Computed values

At the hybrid DFT (HSE06) level, ordered KIn0.75Ga0.25S2 (P1) (remark: doubtful: it includes the strain energy of another functional's geometry) shows an E_mix (ref. KInS2 and KGaS2, both Pna21) of 1.344 meV atom⁻¹.